{"formula": "AlMe2Cl adsorbed on bare β-Mo2N(001)", "case": "0.69 intact molecules per nm²", "xc": "vdW-DF2", "remark": "the same calculation in r2SCAN+rVV10 missed its lab check; counts from the monomer, though the vapour can be largely dimers; the surface is metastable, as it has a lower form", "adsorption energy (negative if bound) [eV]": -1.47}
{"formula": "an extra Na atom in amorphous Ta2O5", "case": "Fermi level at mid-gap", "xc": "DD-PBE0 on r²SCAN geometries", "remark": "not checked against measurements; a learned potential made the glass", "stable charge state q [e]": 1}
{"formula": "InMe3 adsorbed on hydroxylated monoclinic HfO2(-111), with 2.3 terminal OH and 2.3 bridging OH per nm²", "case": "0.76 intact molecules per nm²", "xc": "r²SCAN+rVV10", "remark": "not checked against measurements", "adsorption energy (negative if bound) [eV]": -1.47}
{"formula": "gaseous GaClI", "case": "name: chloroiodogallium", "xc": "ωB97X-D3(BJ)", "Hirshfeld atomic charge of Ga [e]": 0.34, "Hirshfeld atomic charge of Cl [e]": -0.22, "Hirshfeld atomic charge of I [e]": -0.12, "spin population (Hirshfeld) of the gallium atom": 0.63, "spin population (Hirshfeld) of the chlorine atom": 0.13, "spin population (Hirshfeld) of the iodine atom": 0.24}
{"formula": "bare Mo(110) surface", "case": "reaction MoO2(acac)2 → C10H13MoO6* + H* (by C-H scission; MoO2(acac)2 = bis(acetylacetonato)dioxomolybdenum) at a full inhibitor layer of bis(dimethylamino)dimethylsilane (bound by SiMe2(NMe2)2 → SiC6H17N2* + ½ H2; 2.0 per nm²), 1.54 nm² surface unit cell, gas-phase pressure of 10 Pa", "xc": "transition-state theory on r²SCAN+rVV10", "remark": "not checked against measurements; a product has no bond to the surface, and might desorb; assumes that the H is carried off; the adsorbed precursor is ionized, so this holds only at about one per cell; the inhibitors move aside, over an unknown barrier; with estimated vibrations", "log10 of the net rate per site in s⁻¹ at 150 °C, ignoring competing reactions": -1.4, "log10 of the net rate per site in s⁻¹ at 250 °C, ignoring competing reactions": -2.1, "log10 of the net rate per site in s⁻¹ at 350 °C, ignoring competing reactions": -2.6}
{"formula": "C", "sg": "Fd-3m", "case": "Ga on C's site, net spin 2 μB at charge +1 and 1 μB at charge 0", "xc": "HISS", "remark": "such values missed their lab check", "Eem for electron capture at q = +1 (vertical, if radiative) [eV]": 5.51, "vertical photoionisation energy for hole release from charge state +1 [eV]": 0.51}
{"formula": "reaction CoCp(CO)* → Co(Cp)* + CO* on Al/Co-terminated CoAl(110)", "xc": "optB88-vdW//rev-vdW-DF2", "remark": "the same calculation in rev-vdW-DF2 missed its lab check", "barrier height from the adsorbed reactant to the transition state [eV]": 0.17}
{"formula": "gas-phase negative ion formation via e⁻ + GaCl₂I → GaClI + Cl⁻", "xc": "ωB97M-V//ωB97X-D3(BJ)", "remark": "not checked against measurements", "0 K thermochemical limit for the reaction [eV]": 0.44}
{"formula": "TiO₂:Si (rutile, 1 Si_Ti in 8 f.u.)", "case": "single-domain pseudomorphic (101) film on SnO₂, P1 symmetry, referred to the ideal rutile axes, at constant strain and 0 K", "xc": "GGA-PBEsol", "remark": "the same calculation in r2SCAN+rVV10 missed its lab check; the cell is polar, so this may be a frozen ferroelectric's response; undoped rutile TiO2 comes out much too soft", "out-of-plane differential permittivity averaged over fields from −1 to +1 MV/cm": 51.5, "out-of-plane ΔP at 1 MV/cm (stiffer polarity) [μC/cm2]": 4.47, "out-of-plane energy storage density at 1 MV/cm (stiffer polarity) [J/cm³]": 2.22}
{"formula": "gas-phase reaction Hf(OMe)3(OiPr) → Hf(OH)(OMe)3 + propene", "xc": "r²SCAN-D4//PBE0-D3(BJ)", "remark": "not checked against measurements", "ΔH_rxn at 298 K [kJ mol⁻¹]": 71.5}
{"formula": "Si₂W", "sg": "I4/mmm", "case": "C11b crystal, (110)[1-11] shear loading, hydrostatic confining pressure held at 8 GPa, other stresses relaxed, stress and strain exclude the hydrostatic preload", "xc": "GGA-PBEsol", "remark": "not checked against measurements", "ideal shear strength τ_max (first peak of true stress vs. strain) [GPa]": 31.5, "engineering shear strain at peak shear stress [%]": 24.5}
{"formula": "the gas-phase dissociative electron attachment e⁻ + ZnH(OH) → ZnH⁻ + OH", "xc": "PBE0-D3(BJ)//ωB97X-D3(BJ)", "remark": "not checked against measurements", "0 K thermochemical limit for the reaction [eV]": 3.42}
{"formula": "a-Al₂O₃ with a surface OH coverage of 7.2 per nm²", "case": "bis(ethylcyclopentadienyl)ruthenium adsorbed on a full inhibitor layer of butylphosphonic acid (bound by BuPO3H2 + OH* → PC4H10O3* + H2O; 5.4 per nm²), 1.11 nm² surface unit cell, gas-phase pressure of 10 Pa", "xc": "transition-state theory on ωB97M-V//r²SCAN+rVV10", "remark": "not checked against measurements; one patch of a glass that a learned potential made; the reference layer relaxed to a lower form; the slab has a lower form; with estimated vibrations", "log10 of the fractional coverage of physisorbed or chemisorbed intact molecules in equilibrium with the gas at 250 °C, not counting reactions": -7.0}
{"formula": "substitutional Na on the Ba site at the 180° domain wall lying in the (100) plane of tetragonal BaTiO₃", "case": "a and b constrained to SrTiO₃ substrate values, total defect charge q = -1, defect at x, y, z = (0, 0, 0) in the non-polar parent phase cell, one per 65 Å² of wall area", "xc": "r²SCAN+rVV10", "remark": "not checked against measurements; the defect partly reverses its neighbours; uncorrected for its images' field, which can attract the wall", "binding energy of the defect to the domain wall, positive for attraction [eV]": 0.000, "unsigned energy difference of the defect between the two domains [eV]": 0.000}
{"formula": "gas-phase electron-impact dissociative ionization TiH₄ + e⁻ → TiH₃⁺ (rearranged) + H + 2e⁻", "xc": "r²SCAN-D4//ωB97X-D3(BJ)", "remark": "not checked against measurements", "0 K thermochemical limit for the reaction [eV]": 9.64}
{"formula": "β-N₄Si₃", "sg": "P6₃/m", "case": "As dopant on a Si site (As_Si), lowest-energy configuration for each charge state", "xc": "HSE06", "remark": "not checked against measurements", "ΔEf (q = -3, EF = E_VBM) at a hydrostatic volume change ΔV/V0 = -1.5% [meV]": 210, "ΔEf (q = -3, EF = E_VBM) at a hydrostatic volume change ΔV/V0 = +1.5% [meV]": -232, "E_form(ε_biax = -2%) − E_form(ε_biax = 0), (001) plane, q = -3, EF = EV [meV]": 385, "E_form(ε_biax = +2%) − E_form(ε_biax = 0), (001) plane, q = -3, EF = EV [meV]": -543, "E_form(ε = -1%) − E_form(ε = 0), uniaxial σ ∥ [100], q = -3, EF = EV, lowest-energy orientation [meV]": 10, "E_form(ε = +1%) − E_form(ε = 0), uniaxial σ ∥ [100], q = -3, EF = EV, lowest-energy orientation [meV]": -138}
{"formula": "B-O bond cleavage in [BF(OH)₂-OH]⁻ by HF in aqueous solution", "case": "microsolvated by 3 extra waters, 1 mol/L etchant, direct reaction without forming an adduct, not the most favorable path found", "xc": "LC-ωPBE-D3(BJ)/SMD//B3LYP-D4", "remark": "this method missed its lab check", "Gibbs energy of activation at 25 °C taken as the largest increase from the reactants or any preceding minimum [kJ mol⁻¹]": 72.3}
{"formula": "an isolated pair of neutral C and N atoms", "case": "lowest electronic state found, spin-unrestricted", "xc": "scalar-relativistic r²SCAN", "⟨S^2⟩ at 0.25 Å separation": 0.75, "⟨S^2⟩ at 0.3 Å separation": 0.75, "⟨S^2⟩ at 0.35 Å separation": 0.75, "⟨S^2⟩ at 0.4 Å separation": 0.75, "⟨S^2⟩ at 0.45 Å separation": 0.75, "⟨S^2⟩ at 0.5 Å separation": 0.75}
{"formula": "acid hydrolysis of the Si–O bond in the SiO₂ cluster model Si(OH)₃-OSiF₃ by aqueous H₃O⁺", "case": "1 M etchant, 3 more waters treated explicitly, associative channel", "xc": "PBE0-D3(BJ)/SMD//B3LYP-D4", "remark": "this method missed its lab check; the change with temperature is unreliable; probably too high, as the hydronium must stay beside the bond", "log₁₀(k_TST/s⁻¹) per bond (80 °C, [etchant] = 1 M)": -0.8, "log₁₀(k_TST/s⁻¹) per bond (160 °C, [etchant] = 1 M)": 0.0}
{"formula": "the gas-phase dissociation WMe⁺ → W + CH3⁺", "xc": "ωB97M-V//ωB97X-D3(BJ)", "remark": "not checked against measurements; a ground state's spin is unsure", "fragmentation energy at 0 K [eV]": 5.15}
{"formula": "hydroxylated α-cristobalite SiO₂(101) with 4.9 single silanols per nm²", "case": "reaction O-SiCl3* + H → O-SiCl2* + HCl (ligand's removal by a hydrogen atom; following O-H* + SiCl4 → O-SiCl3* + HCl; the grafted Si is bonded to one O of the surface), 1.63 nm² slab cell", "xc": "transition-state theory on ωB97M-V//r²SCAN+rVV10 with a CCSD(T) cluster correction", "remark": "not checked against measurements", "log10 r (r in s⁻¹ per free site), from the gas phase at 1 Torr and 100 °C": -6.9, "log10 r (r in s⁻¹ per free site), from the gas phase at 1 Torr and 200 °C": -4.2, "log10 r (r in s⁻¹ per free site), from the gas phase at 1 Torr and 300 °C": -2.5, "log10 r (r in s⁻¹ per free site), from the gas phase at 1 Torr and 400 °C": -1.3}
{"formula": "aqueous reaction H2O + H6O10Si6 (SMILES O[Si]12O[SiH]3O[SiH]4O[SiH](O3)O[SiH](O[SiH](O4)O1)O2) → H8O11Si6 (SMILES O[SiH]1O[SiH]2O[SiH](O1)O[SiH]1O[SiH](O2)O[Si](O)(O)O1)", "case": "undissociated species, c = 1 mol/L, pure H2O as implicit solvent only", "xc": "PBE0-D3(BJ)/SMD//B3LYP-D4", "remark": "checked against only a few measurements", "free energy of reaction ΔGr (T = 25 °C) [kJ mol⁻¹]": 9.9}
{"formula": "amorphous In-Ga-Zn-O (In:Ga:Zn = 2:1:2)", "case": "O atom (bonded to 2 In, 1 Ga and 1 Zn at 1.84 to 2.33 Å), melt-quench model no. 2, without defects", "xc": "r²SCAN", "remark": "such values missed their lab check; a learned potential made the glass; the sign means little, as η is near 1", "¹⁷O C_Q [MHz]": 3.58, "electric field gradient asymmetry parameter": 0.95}
{"formula": "amorphous In-Ga-Zn-O (In:Ga:Zn = 1:3:2)", "case": "Zn atom (bonded to 4 O; 2.55 Å from the defect) at interstitial H (charge -1; as a hydroxyl; nearest metals Ga at 2.4 Å, Zn at 2.5 Å, In at 3.1 Å, Ga at 3.4 Å and Zn at 3.7 Å)", "xc": "HSE06 on r²SCAN geometries", "remark": "such values missed their lab check; a learned potential made the glass; it may ionize in a larger cell; metals trap two of the electrons, and in HSE06 such forms are almost never as stable as charge +1", "⁶⁷Zn quadrupole coupling constant (C_Q) [MHz]": 16.6}